First-principles data

Task: estimate the TASK on r2SCAN+rVV10 geometries result for a short-circuited RuO2(100)/HfO2(001)/RuO2(100) capacitor with O-terminated electrodes and monoclinic P21/c HfO2 (8 cation planes thick, clamped to the polar phase's lattice, twofold axis a along the polar phase's long axis, rutile RuO2 strained to fit the film, single domain) (remark: the same calculation in HSE06 missed its lab check; an electrode reconstructed; an interface reacted).
Answer: electron barrier (mean of both interfaces) 3.70 eV and hole barrier (mean of both interfaces) 1.79 eV

Task: estimate the PBEsol on HSE06 geometries result for Ba on Hf's site next to interstitial Cu in monoclinic HfO2 (space group P21/c) (charge +1, spin 1, about C1 symmetry, nucleus: Hf with 7 O at 2.03 to 2.37 Å, 3.35 Å from the atom with the most spin) (remark: hardly checked against measurements for such a metal; the isotropic part lacks core polarization).
Answer: isotropic ¹⁷⁷Hf hyperfine coupling a -8.97 MHz and axial ¹⁷⁷Hf hyperfine coupling b (A∥ = a + 2b) 0.19 MHz

Task: estimate the DD-r2SCAN result for substitutional vanadium on the Zn site in wurtzite zinc oxide (in its lowest form at each charge) (remark: not checked against measurements).
Answer: relaxation volume (charge +3, Fermi level at the valence band top) 14.1 Å³, relaxation volume (charge +3, Fermi level at the conduction band bottom) 21.5 Å³, slope of the formation energy with tensile biaxial strain in the (001) plane (charge +3, Fermi level at the valence band top) -190 meV/% and slope of the formation energy with tensile strain under uniaxial stress along [100] (charge +3, Fermi level at the valence band top) -52 meV/%

Q: What does DD-RSH-CAM give for substitutional Sc on the Zr site (ScZr) in ordered Hf0.5Zr0.5O2 (space group Cmmm)?
A: The distance from the Sc atom to its nearest neighbour, O (charge +1) is 1.99 Å, the displacement of the Sc atom from the lattice site (charge +1) is 0.29 Å, the distance from the Sc atom to its nearest neighbour, O (charge 0) is 2.03 Å, the displacement of the Sc atom from the lattice site (charge 0) is 0.14 Å, the distance from the Sc atom to its nearest neighbour, O (charge -1) is 2.12 Å and the displacement of the Sc atom from the lattice site (charge -1) is 0.00 Å.